Calculated properties

Compound; Symmetry; Theory; Remark; Enthalpy of formation [eV/atom]
RbKLiSb; P6̄m2; DFT (r2SCAN); -; -0.57
InAlSb2; P3m1; DFT-LDA; -; -0.13
Sn2OF2; P42/nmc; DFT-LDA; doubtful: it includes the strain energy of another functional's geometry; -1.93
TiMn₂Te₆; C2/m; r2SCAN+rVV10; doubtful: it includes the strain energy of another functional's geometry; -0.50